At the sX-LDA level, RbYTe<sub>2</sub> (#164) shows a theoretical smallest valence-to-conduction band gap at the same k-point of 2.081 eV.
According to HSE06 hybrid DFT, NbIrSi (#216) has a theoretical smallest valence-to-conduction band gap at the same k-point of 1.741 eV.